When Co1 Mn1 Ni2 (space group Pmmm, orthorhombic) (+0.5% uniaxial strain along [001]) is calculated with DFT-PBEsol, the volume is 10.7 A^3/atom.
When half-Heusler ZrCoBi is calculated with DFT-PBEsol, the frequency of the lowest Γ-point optical mode (negative values denote imaginary frequencies) is 179.7 cm⁻¹.
We ran DFT-PBE on As1 K1 Mg1 (space group P4/nmm, tetragonal) (+3% biaxial strain in the (100) plane, other dimensions held) and found that its E_strain is 9.013 meV atom⁻¹ and its half-trace of the in-plane stress tensor (compression negative) is 1.623 GPa.
When ordered CoP₀.₅As₀.₅ (space group P-6m2, hexagonal) is calculated with PET-OMat-S (machine-learned potential), the compression modulus is 179 GPa.
We ran DFT (LDA) on Cl3 Sc1 (space group R-3, rhombohedral) and found that its direction-averaged hole mass mh (harmonic mean) is 1.031 m_e.
When Cd5 Te6 Zn1 (space group C2/m, monoclinic) is calculated with DFT-r2SCAN, the volume is 28.6 A^3/atom.
When B2 MgSc (+1.6% uniaxial strain along [110]) is calculated with MS2, the density of electronic states g(E) within roughly 0.2 eV on either side of the Fermi level is 1.060 states/eV per atom and the avg. Fermi velocity vF is 3.610 10⁵ m/s.
We ran DFT-PBEsol on CoNi3Ge2Si2 (space group Pm) (+3% uniaxial strain along [010]) and found that its longest Co–X distance (X = first-shell neighbor) is 2.835 Å and its average lateral strain is -1.335 %.
We ran MACE-MPA-0 (machine-learned potential) on LaAl2P (space group P6222) and found that its volume is 21.8 A^3/atom.
When Ti3GeO8 (space group Cm) (+3% biaxial strain in the (100) plane) is calculated with PET-OMat-S+D3(BJ) (machine-learned potential), the volume is 11.6 A^3/atom.
When C1 Ge2 Si3 (space group P3m1, trigonal) (-4.5% biaxial strain in the (0001) plane) is calculated with DFT-PBEsol, the density of electronic states g(E) within roughly 0.2 eV on either side of the Fermi level is 0.251 states/eV per atom, the E_strain is 38.35 meV atom⁻¹ and the half-trace of the in-plane stress tensor (compression negative) is -6.845 GPa.
When Cr8 O16 Rb1 (space group P-1, triclinic) is calculated with DFT-r2SCAN, the maximum atom-resolved spin moment is 2.390 μ_B.